Simulation summary

| Compound | Space group | Case | Theory | Remark | Result |
|---|---|---|---|---|---|
| bare W(110) | - | surface W atom (bonded to H and 10 W, and to C and Pt of the adsorbate; 0.1 Å above the adsorbate-free surface's top heavy atom) beside reacted Pt(MeCp)Me3 (split into C8H13Pt (on W) and CH3 (on W)), coverage 0.88 per nm² | r2SCAN on r2SCAN+rVV10 geometries | other products may be lower | Bader charge of W (ground state) 0.23 e; Bader charge of W (with the core hole, counting its charge) -0.35 e |
| single W atom on unsupported graphene with a six-carbon pore, one hexagon in size, whose 6 pore-edge atoms are substituted by O | - | where it lands | r2SCAN+rVV10 | - | Bader charge of W 0.59 e; Hirshfeld moment of W 3.86 μB; net spin moment 4 μB; shortest W-C distance 2.11 Å |
| 2H-WSe$_{2}$ | - | oxygen-oxygen pair (OSe–OSe), 2H polytype, at the measured lattice, charge 0 | r2SCAN | - | Bader charge of W (mean over 3 atoms 1.7 Å from the defect's centre) 1.45 e; Bader charge of Se (mean over 11 atoms 3.6 Å from the defect's centre) -0.55 e; Bader charge of W (mean over 3 atoms 3.8 Å from the defect's centre) 1.10 e; Bader charge of W (one atom 5.0 Å from the defect's centre) 1.10 e |
| one tungsten atom on an unsupported, defect-free monolayer of 1H-MoS$_{2}$ | - | at its deepest site | r2SCAN+rVV10 | a lower state that displaces an atom of the sheet isn't counted | Bader charge of W 1.12 e; net spin moment 0 μB |
| 2H-WS2 | P63/mmc | Cl on S's site, 2H polytype, at the measured lattice, charge +1, atom: W with 5 S at 2.39 to 2.40 Å and 1 Cl at 2.47 Å, 2.5 Å from the defect | r2SCAN | - | Bader charge of W (ground state) 1.35 e; change in the Bader charge of W (from the perfect crystal) -0.01 e |
| TiN | Fm-3m, No. 225 | tungsten diffusing interstitially | r2SCAN | - | Bader charge of W (in the lowest state) 0.81 e; magnetic moment of W (in the lowest state) 0.0 μB; relaxation volume (in the lowest state) 26.7 Å³; shortest W-N distance (in the lowest state) 1.94 Å; shortest W-Ti distance (in the lowest state) 2.16 Å |